Computed values

Co2MnTl3 in P4/mmm, no. 123 by SevenNet-0 (machine-learned potential) → elastic constant C44 8.92 GPa, Poisson's ratio (Hill average) 0.425, longitudinal speed of sound in a polycrystal 2.768 km/s, transverse speed of sound in a polycrystal 1.000 km/s, elastic Debye temperature 128.3 K
cubic perovskite CdCsF3 in Pm-3m, no. 221 by r2SCAN → formation energy -2.7 eV/atom
GeMg2S4 in P-3m1, no. 164 by PBEsol → lowest optical phonon at the zone centre (negative if imaginary) 90.42 cm⁻¹, mean electronic relative permittivity 5.539, long-wavelength refractive index (mean over directions) 2.353
C2H6Cl5TaTe in Cmc21, +3.6% shear strain between [010] and [001] by rVV10 → theoretical band gap 1.7 eV
Ga2HfO2Ti5 in Amm2, no. 38 by r2SCAN → density 7.045 g/cm³, mean distance to the nearest neighbour 2.226 Å, lattice constant a 8.363 Å, lattice constant b 3.165 Å, lattice constant c 10.50 Å
HfPbRh in Pnma, no. 62 by PET-OMAD-S (machine-learned potential) → shear modulus (Hill average) 34.03 GPa, Young's modulus (Hill average) 92.01 GPa, Poisson's ratio (Hill average) 0.352, longitudinal speed of sound in a polycrystal 3.312 km/s, transverse speed of sound in a polycrystal 1.583 km/s, elastic Debye temperature 195.6 K
Co3Sc2Zr in P4/mmm, no. 123 by PBEsol → elastic constant C11 223.1 GPa, elastic constant C12 98.37 GPa, elastic constant C13 81.14 GPa, elastic constant C33 224.6 GPa, elastic constant C44 54.11 GPa, Poisson's ratio (Hill average) 0.303
Co6Ge5Ta in Cmmm, no. 65 by r2SCAN → volume 13 Å³/atom
BaSrPb2Se4 in P2/m by r2SCAN → volume 32 Å³/atom
Hg2Mg3S4Se in R3m, no. 160 by SCAN+rVV10 → hole mass (harmonic mean over directions) 0.321 m_e
NbO8VY2 in I-4m2, no. 119, +1% isotropic strain within the (110) plane by LDA → theoretical smallest direct gap 3.332 eV
MgTe in I4/m, no. 87 by SevenNet-l3i5 (machine-learned potential) → elastic constant C44 5.80 GPa, Poisson's ratio (Hill average) 0.365, longitudinal speed of sound in a polycrystal 3.351 km/s, transverse speed of sound in a polycrystal 1.546 km/s, elastic Debye temperature 163.1 K